Simulation summary

The N interstitial (N_i) in AgSb3Sn2 [Cc, No. 9] was studied in r2SCAN+rVV10, where its ΔV on adding one N atom equals -4.5 Å³ and its Δμ_tot of the cell upon incorporation of a single N atom equals 0.00 μ_B. Within r2SCAN, the N interstitial (N_i) in Ge4O9Sr [P321, No. 150] (remark: with one O atom pushed out of its site) is found to have a ΔV on adding one N atom of 9.4 Å³. Within r2SCAN, interstitial N in PbZr2O2 [I4/mmm] is found to have a ΔV on adding one N atom of 10.4 Å³ and a Δμ_tot of the cell upon incorporation of a single N atom of 0.00 μ_B. The N interstitial (N_i) in Ge2Lu2O7 [C2/m, No. 12] was studied in r2SCAN, where its ΔV on adding one N atom equals 3.9 Å³ and its Δμ_tot of the cell upon incorporation of a single N atom equals 1 μ_B. The N interstitial (N_i) in ordered Hg0.25Zn0.75O [Pmn2_1, No. 31] was studied in r2SCAN, where its ΔV on adding one N atom equals 15.3 Å³ and its Δμ_tot of the cell upon incorporation of a single N atom equals 2 μ_B. Interstitial N in Ca4Pd3Cu [Pmm2] was studied in r2SCAN, where its ΔV on adding one N atom equals -4.6 Å³ and its Δμ_tot of the cell upon incorporation of a single N atom equals 0.00 μ_B. The N interstitial (N_i) in O2Zr [Pca2_1, No. 29] was studied in SCAN, where its ΔV on adding one N atom equals 6.4 Å³ and its Δμ_tot of the cell upon incorporation of a single N atom equals 0.00 μ_B. Within r2SCAN, the N interstitial (N_i) in C4O3Zr8 [C2/m, No. 12] (remark: with one O atom pushed out of its site) is found to have a ΔV on adding one N atom of 0.2 Å³. Within r2SCAN, the N interstitial (N_i) in CuGe12P3Si16 [P1, No. 1] is found to have a ΔV on adding one N atom of 4.0 Å³ and a Δμ_tot of the cell upon incorporation of a single N atom of 0.00 μ_B. The N interstitial (N_i) in O3Ru [P6_322, No. 182] was studied in r2SCAN, where its ΔV on adding one N atom equals 11.2 Å³ and its Δμ_tot of the cell upon incorporation of a single N atom equals 0.00 μ_B. Within r2SCAN, the N interstitial (N_i) in CoP3 skutterudite is found to have a ΔV on adding one N atom of 8.1 Å³ and a Δμ_tot of the cell upon incorporation of a single N atom of 0.97 μ_B. Within r2SCAN, the N interstitial (N_i) in columbite-type MgO6V2 is found to have a ΔV on adding one N atom of 16.3 Å³ and a Δμ_tot of the cell upon incorporation of a single N atom of 3 μ_B. Interstitial N in InAlO2 [R-3m] was studied in r2SCAN, where its ΔV on adding one N atom equals 12.5 Å³ and its Δμ_tot of the cell upon incorporation of a single N atom equals 0.00 μ_B. Within r2SCAN, the N interstitial (N_i) in O4SiTi [F-43m, No. 216] (remark: with one O atom pushed out of its site) is found to have a ΔV on adding one N atom of -17.2 Å³. Within r2SCAN, the N interstitial (N_i) in orthorhombic CaNbO3 is found to have a ΔV on adding one N atom of 3.7 Å³ and a Δμ_tot of the cell upon incorporation of a single N atom of 0.32 μ_B. The N interstitial (N_i) in CaGdO2 [R-3m, No. 166] was studied in r2SCAN (remark: with one O atom pushed out of its site), where its ΔV on adding one N atom equals 20.5 Å³. Within r2SCAN, the N interstitial (N_i) in GeNb [P2_13, No. 198] is found to have a ΔV on adding one N atom of 9.5 Å³ and a Δμ_tot of the cell upon incorporation of a single N atom of 0.00 μ_B. Within r2SCAN, interstitial N in SiO2 [I-42d] (remark: with one O atom pushed out of its site) is found to have a ΔV on adding one N atom of 10.0 Å³.